DFT results

Calculations on a (010) slab of Ir-Cu-Al compound IrCu₂Al₃ in Cmmm (6.3 Å film) with DFT-PBEsol yield a mean distance to the nearest neighbour of 2.574 Å, a distance between the film's outermost nuclei of 4.298 Å and a shortest distance between two atoms of 2.574 Å.